Computed values

Calculations on MnCu4ZnIn2 [P4/mmm, No. 123] with MACE-MPA-0 (machine-learned potential) (remark: doubtful: it relaxed to a cell whose proportions differ from the given one's by over 8%) yield a shear modulus (Hill average) of 27.56 GPa, a Young's modulus (Hill average) of 75.96 GPa, an elastic constant C11 of 158.9 GPa, an elastic constant C12 of 48.80 GPa, an elastic constant C13 of 100.5 GPa and an elastic constant C33 of 119.7 GPa.
Calculations on Sc2NiPd [P4/mmm, No. 123] (superlattice period 1 + 1) with SevenNet-l3i5 (machine-learned potential) yield a shear modulus (Hill average) of 21.33 GPa, a Young's modulus (Hill average) of 59.85 GPa, a Poisson's ratio (Hill average) of 0.403, a longitudinal speed of sound in a polycrystal of 4.610 km/s, a transverse speed of sound in a polycrystal of 1.858 km/s and an elastic Debye temperature of 243.0 K.
Calculations on Pb2SeS [R-3m, No. 166] (superlattice period 1 + 1) with optB86b-vdW yield a shear modulus (Hill average) of 30.70 GPa, a Young's modulus (Hill average) of 77.88 GPa, a Poisson's ratio (Hill average) of 0.269, a longitudinal speed of sound in a polycrystal of 3.507 km/s, a transverse speed of sound in a polycrystal of 1.973 km/s and an elastic Debye temperature of 216.1 K.
With PET-OMat-S (machine-learned potential), we obtain for LaCoInGaBi [Pmmm, No. 47] (superlattice period 1 + 1) a shear modulus (Hill average) of 26.37 GPa, a Young's modulus (Hill average) of 69.13 GPa, a highest zone-centre vibration of the computed cell of 301.7 cm⁻¹, a Poisson's ratio (Hill average) of 0.311, a longitudinal speed of sound in a polycrystal of 3.472 km/s and a transverse speed of sound in a polycrystal of 1.820 km/s.
Calculations on Co3Ni [C2/m] with PET-OMat-S (machine-learned potential) yield a shear modulus (Hill average) of 96.67 GPa, a Young's modulus (Hill average) of 244.3 GPa, a Poisson's ratio (Hill average) of 0.264, a longitudinal speed of sound in a polycrystal of 5.775 km/s, a transverse speed of sound in a polycrystal of 3.272 km/s and an elastic Debye temperature of 489.6 K.
Calculations on FeCo2Ni2Pt [Amm2, No. 38] (superlattice period 1 + 1) with EAM (force field) yield a shear modulus (Hill average) of 57.86 GPa, a Young's modulus (Hill average) of 156.9 GPa, a highest zone-centre vibration of the computed cell of 298.2 cm⁻¹, a Poisson's ratio (Hill average) of 0.356, a longitudinal speed of sound in a polycrystal of 4.692 km/s and a transverse speed of sound in a polycrystal of 2.219 km/s.
Calculations on Sr3Ca3Sn2O [P3m1, No. 156] (superlattice period 1 + 1) with MACE-MPA-0 (machine-learned potential) yield a shear modulus (Hill average) of 20.27 GPa, a Young's modulus (Hill average) of 50.17 GPa, a highest zone-centre vibration of the computed cell of 246.6 cm⁻¹, a Poisson's ratio (Hill average) of 0.237, a longitudinal speed of sound in a polycrystal of 3.839 km/s and a transverse speed of sound in a polycrystal of 2.252 km/s.
Calculations on Ti4MnCr [Cmmm, No. 65] (superlattice period 1 + 1) with PET-OMat-S (machine-learned potential) yield a shear modulus (Hill average) of 19.16 GPa, a Young's modulus (Hill average) of 54.69 GPa, a Poisson's ratio (Hill average) of 0.428, a longitudinal speed of sound in a polycrystal of 5.225 km/s, a transverse speed of sound in a polycrystal of 1.859 km/s and an elastic Debye temperature of 255.6 K.
Calculations on Li2SiS3 [Cc, No. 9] with SevenNet-0 (machine-learned potential) yield a shear modulus (Hill average) of 12.04 GPa, a Young's modulus (Hill average) of 31.60 GPa, a highest zone-centre vibration of the computed cell of 550.1 cm⁻¹, a Poisson's ratio (Hill average) of 0.313, a longitudinal speed of sound in a polycrystal of 4.822 km/s and a transverse speed of sound in a polycrystal of 2.518 km/s.
Calculations on TiIr5 [Cmmm] with SevenNet-0 (machine-learned potential) yield a shear modulus (Hill average) of 63.96 GPa, a Young's modulus (Hill average) of 178.6 GPa, a Poisson's ratio (Hill average) of 0.396, a longitudinal speed of sound in a polycrystal of 4.416 km/s, a transverse speed of sound in a polycrystal of 1.829 km/s and an elastic Debye temperature of 252.1 K.
With PET-OMAD-S (machine-learned potential), we obtain for BaSrO2 [P-3m1, No. 164] (superlattice period 2 + 2) a shear modulus (Hill average) of 34.30 GPa, a Young's modulus (Hill average) of 89.68 GPa, a Poisson's ratio (Hill average) of 0.307, a longitudinal speed of sound in a polycrystal of 4.603 km/s, a transverse speed of sound in a polycrystal of 2.427 km/s and an elastic Debye temperature of 306.5 K.
Calculations on CrWNi6 [P4/mmm] (1 + 1 superlattice) with PET-OMat-S (machine-learned potential) yield a shear modulus (Hill average) of 87.88 GPa, a Young's modulus (Hill average) of 231.3 GPa, an elastic constant C11 of 361.2 GPa, an elastic constant C12 of 107.8 GPa, an elastic constant C13 of 170.2 GPa and an elastic constant C33 of 267.1 GPa.
With PET-OMat-S (machine-learned potential), we obtain for TaRuSi [P-6m2, No. 187] a shear modulus (Hill average) of 73.05 GPa, a Young's modulus (Hill average) of 197.5 GPa, an elastic constant C11 of 361.5 GPa, an elastic constant C12 of 230.1 GPa, an elastic constant C13 of 115.4 GPa and an elastic constant C33 of 371.6 GPa.
With EAM (force field), we obtain for Pt2Ag5Au5 [Pmmm] (1 + 1 superlattice) a shear modulus (Hill average) of 36.96 GPa, a Young's modulus (Hill average) of 102.6 GPa, a Poisson's ratio (Hill average) of 0.388, a longitudinal speed of sound in a polycrystal of 3.525 km/s, a transverse speed of sound in a polycrystal of 1.511 km/s and an elastic Debye temperature of 200.2 K.
With PET-OMat-S (machine-learned potential), we obtain for CoFeAl4 [P4/mmm, No. 123] a shear modulus (Hill average) of 67.67 GPa, a Young's modulus (Hill average) of 173.7 GPa, an elastic constant C11 of 167.5 GPa, an elastic constant C12 of 128.9 GPa, an elastic constant C13 of 107.7 GPa and an elastic constant C33 of 177.9 GPa.
With rigid-ion Morse (force field), we obtain for MgZnO2 [P3m1, No. 156] (superlattice period 2 + 2) a shear modulus (Hill average) of 34.37 GPa, a Young's modulus (Hill average) of 94.97 GPa, a Poisson's ratio (Hill average) of 0.382, a longitudinal speed of sound in a polycrystal of 6.485 km/s, a transverse speed of sound in a polycrystal of 2.839 km/s and an elastic Debye temperature of 418.7 K.